Simulation summary

formula & space group & system & theory & remark & result \\
\hline
In1 Rh1 Sr1 Zn1 & R3m & - & r2SCAN+SOC & doubtful: the average over energy may be far from the value at the Fermi level itself, and can even change the other way & N(E) within ~0.4 eV of E$_{F}$ 0.519 states/eV per atom \\
B1 Ga1 N1 P1 & P3m1 & (11-20) slab, 7.9 Å thick film & HSE12s+SOC & - & computed electronic band gap 2.20 eV \\
Ni3Zn4 & P63/m & Al substituting for Zn (next to 9 Ni and 3 Zn), 1 in 16 & HSE06 & - & substitution energy -1.06 eV \\
Cr3Ir & Pm-3n & Sn substituting for Ir, 12.5% Sn & r2SCAN & - & unit-cell parameter a 4.633 Å; avg. dopant–NN distance (12 neighbors) 2.665 Å; volumetric strain based on volume per atom 1.459 % \\